Computed values

Formula  Space group  System  Method  Remark  Result
intermetallic Sc3PdNi2  P4/mmm, #123  point defect Fe_Ni, 1 in 8  r²SCAN+rVV10  -  average DOS within approximately ±0.4 eV of the Fermi level 0.623 states/eV per atom
tin antimonide SnSb3  R-3m, #166  point defect Si_Sb, 1 in 24  HSE06  -  average DOS within approximately ±0.4 eV of the Fermi level 0.273 states/eV per atom
Ba3Sn2BiO9  P-3m1  neutral Bi-on-Sn antisite, 30-atom cell  LDA  -  average DOS within approximately ±0.4 eV of the Fermi level 0.087 states/eV per atom
TaMoSi  P-62m  -  mBEEF  -  average DOS within approximately ±0.4 eV of the Fermi level 0.374 states/eV per atom
In2Ga2N3As  R3m, #160  -  LDA  -  average DOS within approximately ±0.4 eV of the Fermi level 0.076 states/eV per atom
Hf2TiSe3Te3  P3m1, #156  point defect As_Te (site 3 of 3), 1 in 12  r²SCAN-L  -  average DOS within approximately ±0.4 eV of the Fermi level 0.221 states/eV per atom
intermetallic HfTa2Cr8Al  P3m1, #156  -  vdW-DF3-opt2  -  average DOS within approximately ±0.4 eV of the Fermi level 0.817 states/eV per atom
rock-salt indium(III) nitride  Fm-3m, #225  point defect Mg_In, 6.25% Mg  PBEsol  -  average DOS within approximately ±0.4 eV of the Fermi level 0.351 states/eV per atom
YbCoNiSi2  F222  -  TM  doubtful  average DOS within approximately ±0.4 eV of the Fermi level 0.568 states/eV per atom
r-TiAl2  -  point defect Ag_Al (next to 8 Al and 4 Ti), 1 in 16  HSE06  -  average DOS within approximately ±0.4 eV of the Fermi level 0.331 states/eV per atom
Ge5Si2C  Cmm2  neutral Ge vacancy (site 3 of 3), 32-atom cell  LDA  -  average DOS within approximately ±0.4 eV of the Fermi level 0.260 states/eV per atom
intermetallic SrCuIn3  I4mm, #107  point defect La_Sr, 1 in 5  HSE06  -  average DOS within approximately ±0.4 eV of the Fermi level 0.339 states/eV per atom
Mg7Ga4  P-6m2  neutral Mg interstitial, 33-atom cell  r²SCAN  -  average DOS within approximately ±0.4 eV of the Fermi level 0.296 states/eV per atom
intermetallic CaNi4Ga8  C2/m, #12  -  PBEsol  -  average DOS within approximately ±0.4 eV of the Fermi level 0.366 states/eV per atom
NbMoRuC  P-6m2  Ta substituting for Nb, 1 in 8  r²SCAN  -  average DOS within approximately ±0.4 eV of the Fermi level 0.587 states/eV per atom
CdO (cadmium(II) oxide)  Fm-3m, #225  -  WC+SOC  -  average DOS within approximately ±0.4 eV of the Fermi level 0.301 states/eV per atom
TaIr3  R-3m  Zr substituting for Ta (site 1 of 2), 1 in 12  r²SCAN  -  average DOS within approximately ±0.4 eV of the Fermi level 0.392 states/eV per atom
intermetallic Pt7Cu5  Pmm2, #25  -  PBEsol  -  average DOS within approximately ±0.4 eV of the Fermi level 0.772 states/eV per atom; Voigt–Reuss–Hill shear modulus 78.11 GPa; isotropic Young's modulus in the Voigt–Reuss–Hill (VRH) scheme 210.8 GPa; VRH Poisson's ratio 0.350
titanium iridium germanide Ti6IrGe2  P-62m, #189  -  TASK  -  average DOS within approximately ±0.4 eV of the Fermi level 0.889 states/eV per atom
D022 tantalum trialuminide  -  point defect Pd_Ta, 1 in 9  PBEsol  -  average DOS within approximately ±0.4 eV of the Fermi level 0.228 states/eV per atom
bismuth selenide Bi3Se4  R-3m, #166  point defect Ga_Bi (site 2 of 2), 1 in 12  vdW-DF2  -  average DOS within approximately ±0.4 eV of the Fermi level 0.302 states/eV per atom
L12 TiPt3  Pm-3m, #221  point defect Lu_Ti, 1 in 8  optB88-vdW  doubtful  average DOS within approximately ±0.4 eV of the Fermi level 0.568 states/eV per atom
palladium gold telluride Pd3AuTe8  C2/m, #12  point defect As_Au, 1 in 4  HISS  -  average DOS within approximately ±0.4 eV of the Fermi level 0.324 states/eV per atom
calcium lanthanum telluride CaLa4Te5  I4/m, #87  point defect P_Te (next to 1 Ca and 5 La), 1 in 15  PBEsol  -  average DOS within approximately ±0.4 eV of the Fermi level 0.553 states/eV per atom